| Formula | Symmetry | Functional | Result |
|---|---|---|---|
| Hf$_2$V$_2$C$_3$ | R-3m, rhombohedral | r2SCAN | misfit strain for the best symmetry-preserving match to AlN(0001) 0.8 %; MCIA on AlN(0001) (mismatch ≤ 2%) 8 Å²; lattice mismatch strain with AlN(0001) for the best simple match that retains symmetry 0.8 %; misfit strain for the best simple lattice match to AlN(0001) 0.8 % |
| Ta$_3$W$_2$SiB$_2$(101) | I4cm, tetragonal | r2SCAN | γ$_{surf}$ 3.37 J/m2 |
| Ta(110) on top of fluorite-type CaF$_2$(111) | - | r2SCAN+rVV10 with HSE06 band edges | electron Schottky barrier 3.18 eV |
| KCl(100)/cubic PbTiO$_3$(100) stack | - | r2SCAN+rVV10 | interfacial work of separation 0.389 J/m2; d$_{min}$ (film–substrate) 2.69 Å; interface dipole (ID) -0.638 eV |